{"formula": "TbBi₂O₄Br", "sg": "P4/mmm", "case": "Fe replacing Tb", "xc": "r2SCAN with HSE06 band edges", "remark": "4f levels left out", "transition level above valence band (+1/0) [eV]": 0.49, "transition level below conduction band (0/-1) [eV]": 0.04}